{"compound": "CMo2", "space_group": "P-3m1", "system": "-0.75% biaxial strain in the (10-10) plane", "method": "mBEEF", "near-Fermi-level density of states (DOS, window half-width ≈ 0.2 eV) [states/eV per atom]": 0.441, "mean Fermi velocity ⟨vF⟩ [10⁵ m/s]": 6.748, "strain energy [meV atom⁻¹]": 2.599, "mean in-plane stress σ∥ (positive = tensile) [GPa]": -4.475}
{"compound": "tetragonal Ti₂Si", "space_group": "I4/mcm", "method": "PBEsol", "near-Fermi-level density of states (DOS, window half-width ≈ 0.2 eV) [states/eV per atom]": 0.510, "polarization-averaged intraband plasma energy [eV]": 3.132, "free-carrier plasma energy in the ab plane [eV]": 2.635, "c-axis unscreened plasma energy [eV]": 3.942, "⟨ρλ⟩ (orientational average) [10⁻¹⁶ Ω m²]": 18.80, "resistivity–mean free path product in the basal plane [10⁻¹⁶ Ω m²]": 25.33}
{"compound": "tetragonal HfTiNbSn", "space_group": "P4mm", "method": "r²SCAN+SOC", "near-Fermi-level density of states (DOS, window half-width ≈ 0.2 eV) [states/eV per atom]": 0.651, "mean Fermi velocity ⟨vF⟩ [10⁵ m/s]": 3.877}
{"compound": "gamma''-NbNi₃", "system": "uniaxial strain ∥ [110]: +0.5%", "method": "r²SCAN+SOC", "near-Fermi-level density of states (DOS, window half-width ≈ 0.2 eV) [states/eV per atom]": 0.399, "mean Fermi velocity ⟨vF⟩ [10⁵ m/s]": 4.176, "strain energy [meV atom⁻¹]": 0.256, "uniaxial stress (+ tensile, − compressive) [GPa]": 1.340}
{"compound": "tetragonal CaTiNbIr₂", "space_group": "I-4m2", "method": "LDA", "near-Fermi-level density of states (DOS, window half-width ≈ 0.2 eV) [states/eV per atom]": 0.623}
{"compound": "orthorhombic W₂Ta", "space_group": "Cmcm", "method": "LAK", "near-Fermi-level density of states (DOS, window half-width ≈ 0.2 eV) [states/eV per atom]": 0.437}
{"compound": "cubic HfRuCoGa", "space_group": "F-43m", "method": "revTPSS", "near-Fermi-level density of states (DOS, window half-width ≈ 0.2 eV) [states/eV per atom]": 0.116}
{"compound": "rhombohedral NaMoCl₆", "space_group": "R-3", "method": "SCAN", "near-Fermi-level density of states (DOS, window half-width ≈ 0.2 eV) [states/eV per atom]": 0.585, "spin polarization around the Fermi energy [%]": 100, "largest single-site spin moment (m_max) [μB]": 0.954}
{"compound": "orthorhombic Ir₂GeSb", "space_group": "Pmc2₁", "method": "TPSS", "near-Fermi-level density of states (DOS, window half-width ≈ 0.2 eV) [states/eV per atom]": 0.158}
{"compound": "tetragonal Rh₂PdZn₃", "space_group": "P4/mmm", "system": "pressure: 8 GPa", "method": "BEEF-vdW", "near-Fermi-level density of states (DOS, window half-width ≈ 0.2 eV) [states/eV per atom]": 0.405}
{"compound": "hexagonal BaSbSi", "space_group": "P-6m2", "method": "HSE06", "near-Fermi-level density of states (DOS, window half-width ≈ 0.2 eV) [states/eV per atom]": 0.379, "mean Fermi velocity ⟨vF⟩ [10⁵ m/s]": 8.042}
{"compound": "Ir7Cd", "space_group": "Fm-3m", "system": "on the lattice of Ir7In", "method": "HSE06", "remark": "doubtful", "near-Fermi-level density of states (DOS, window half-width ≈ 0.2 eV) [states/eV per atom]": 0.541}
{"compound": "orthorhombic Sc₂SnP", "space_group": "Cmcm", "method": "r2SCAN", "near-Fermi-level density of states (DOS, window half-width ≈ 0.2 eV) [states/eV per atom]": 0.382}
{"compound": "CaAu5", "space_group": "F-43m", "method": "HSE06", "near-Fermi-level density of states (DOS, window half-width ≈ 0.2 eV) [states/eV per atom]": 0.274}
{"compound": "tetragonal BaPdInZn₂", "space_group": "I4mm", "method": "r²SCAN+SOC", "near-Fermi-level density of states (DOS, window half-width ≈ 0.2 eV) [states/eV per atom]": 0.532}
{"compound": "trigonal Co₂AlGe₂", "space_group": "P-3m1", "system": "(0001) biaxial strain, ε = +1%", "method": "vdW-DF2", "near-Fermi-level density of states (DOS, window half-width ≈ 0.2 eV) [states/eV per atom]": 0.403, "strain energy [meV atom⁻¹]": 1.230, "mean in-plane stress σ∥ (positive = tensile) [GPa]": 1.447}